{"compound": "4H-SiC", "space_group": "P63mc", "system": "Gd on Si's site, 4H polytype, quasi-cubic (k) Si site, charge -1, no free-carrier scattering, 1e20 defects/cm³, averaged over directions", "method": "HSE06 (partly with r²SCAN force constants) + T-matrix and Boltzmann transport", "remark": "the same calculation in r2SCAN missed its lab check on dopants that give free carriers; the defect's scattering is probably a little low; from a small supercell, whose images affect the defect strongly", "lattice thermal conductivity at 200 K [W/(m K)]": 177, "lattice thermal conductivity at 400 K [W/(m K)]": 112, "lattice thermal conductivity at 600 K [W/(m K)]": 84.3}